Calculated properties

At the MACE-MPA-0+D3(BJ) (machine-learned potential) level, C6N6O3 (P63/m) (at 2 GPa) (remark: doubtful: it relaxed to a cell whose proportions differ from the given one's by over 8%) shows a lowest optical phonon frequency at Γ (imaginary shown as negative) of 52.84 cm⁻¹.